Task: estimate the PBE0 result for Cd$_{2}$HgZn$_{3}$Se$_{3}$Te$_{3}$ (space group P31m) (remark: doubtful: it includes the strain energy of another functional's geometry).
Answer: energy of mixing from HgZnSeTe and CdZnSeTe in the P3m1 structure 0.071 meV/atom

Task: estimate the DFT (PBE) result for orthorhombic Ag$_{3}$Sn.
Answer: density of states within about 0.4 eV of the Fermi level 0.283 states/eV per atom

Task: estimate the PET-MAD-S 1.6 (machine-learned potential) result for the (11-20) surface of AlH3 (space group R-3c) (4.5 Å film).
Answer: surface energy 0.65 J/m2

Task: estimate the DFT (PBEsol) result for a neutral missing Sn atom in Cu$_{2}$HgSnS$_{4}$ (space group I$\bar{4}$2m) (supercell of 32 atoms) (remark: doubtful: the moment doesn't fit the electron count, so bands are partly filled on this k-mesh).
Answer: theoretical gap between filled and empty levels 0.000 eV

Q: What does DFT (PBEsol) give for the (100) facet of Nd$_{2}$CuO$_{4}$ (space group I4/mmm) (5.8-Å-thick slab)?
A: The theoretical band gap is 0.00 eV.

Q: What does DFT (PBEsol) give for the (110) facet of C-type Lu$_{2}$Si$_{2}$O$_{7}$ (5.3-Å-thick slab)?
A: The ionization energy is 6.40 eV.

Task: estimate the DFT (PBEsol) result for the (110) facet of Fe$_{2}$CoNi$_{2}$ (space group I4/mmm) (5.2-Å-thick slab).
Answer: density of states within about 0.2 eV of the Fermi level 1.315 states/eV per atom, spin polarisation near the Fermi level -65.16 % and largest spin moment on one atom 2.884 μB

Q: What does r2SCAN+D3(BJ)+SOC give for a 2D slab of Bi2SSeTe (space group R3m, #160) (2 layers) (remark: doubtful)?
A: The electron affinity is 5.43 eV.

Task: estimate the DFT (PBE) result for Ga7HgAs8 (space group P-4m2) (far pair).
Answer: shortest distance between the two Hg atoms 5.877 Å

Q: What does SevenNet-0 (machine-learned potential) give for GeCSi$_{3}$ (space group Cm)?
A: The bulk modulus is 88 GPa.

Task: estimate the DFT (PBE) result for the (11$\bar{2}$0) facet of InGaAsBi (space group R3m) (8.9-Å-thick slab).
Answer: mean distance to the nearest neighbour 2.604 Å, distance between the film's outermost nuclei 7.530 Å and shortest distance between two atoms 2.470 Å

Task: estimate the DFT (PBEsol) result for the (001) facet of FeCo$_{2}$ (space group I4/mmm) (10.6-Å-thick slab).
Answer: mean distance to the nearest neighbour 2.449 Å, distance between the film's outermost nuclei 8.801 Å and shortest distance between two atoms 2.424 Å

Q: What does r2SCAN meta-GGA give for a neutral missing Au atom in CuAuSn (space group I4/mmm) (30-atom host supercell, chemical potentials taken from the elemental phases) (remark: doubtful: it includes the strain energy of another functional's geometry)?
A: The formation energy is 0.76 eV.

Q: What does r2SCAN+D3(BJ) give for the (10$\bar{1}$0) facet of C14 HfAl$_{2}$ (space group P6$_{3}$/mmc) (9.1-Å-thick slab)?
A: The density of states within about 0.2 eV of the Fermi level is 0.407 states/eV per atom.

Task: estimate the r2SCAN+D3(BJ) result for a 2D sheet of MoW$_{2}$S$_{6}$ (space group Cm) (1L).
Answer: hole mass (harmonic mean over directions) 0.611 m_e

Q: What does DFT (PBEsol) give for BeAlCo$_{2}$ (space group Fm$\bar{3}$m)?
A: The density is 6.422 g/cm³, the mean distance to the nearest neighbour is 2.346 Å, the lattice constant a is 5.419 Å, the mean distance from Be to its 8 nearest neighbours is 2.346 Å and the mean distance from Al to its 8 nearest neighbours is 2.346 Å.